According to PBEsol, Zr3PtPdNiAl3 (space group P-62c) has a density of states within about 0.4 eV of the Fermi level of 0.484 states/eV per atom and an energy relative to the P-6 order of -1.692 meV/atom. According to r2SCAN, CdZnAg2La2 (space group No. 164) has a density of states within about 0.4 eV of the Fermi level of 0.714 states/eV per atom.